Calculated properties

## TiNb4AlC2 (11-20) in P-6m2, No. 187, 6.1 Å thick layer
vdW-DF-cx results
vacuum work function: 3.15 eV

## magnesium germanium nitride in R-3m, No. 166, In at the Mg position, 1/7 substitution
r2SCAN results
a-axis length: 2.998 Å
c-axis length: 15.09 Å
average nearest-neighbor distance at the 6-coordinate dopant site: 2.253 Å
per-atom volume change ΔV/V_0: 4.142 %

## TiMo3N4 in P-6m2, No. 187
r2SCAN results
a-axis length: 2.848 Å
c-axis length: 11.32 Å

## MoW2O9 in Cmmm, No. 65
PBE results
average volume per atom: 15.3 Å^3/atom